Q: What does r²SCAN+rVV10//rev-vdW-DF2 give for the elementary step CH3OH* + * → CH3O* + H* on Pt(111) (remark: the same calculation in rev-vdW-DF2 missed its lab check)?
A: The activation energy from the adsorbed reactant is 0.82 eV and the transition-state energy relative to the gas-phase reactant is 0.08 eV.